Calculated properties

r2SCAN gives SnFe<sub>3</sub> (space group Fm-3m, cubic) an average DOS within approximately ±0.2 eV of the Fermi level of 0.802 states/eV per atom, a ⟨v<sub>F</sub>⟩ of 3.537 10⁵ m/s, an electron spin polarization in an energy window around E<sub>F</sub> of -57.15 % and a maximum spin magnetic moment on a single atom of 2.770 Bohr magnetons. Measurements on SnFe3 (D0_19, P63/mmc) find an ordered moment of 2.27 μB (for Fe, 77 K).